Compound, Symmetry, Theory, Shear modulus G [GPa], Elastic modulus [GPa]
LaAgSi2, Cmcm, DFT (PBEsol), 61, 151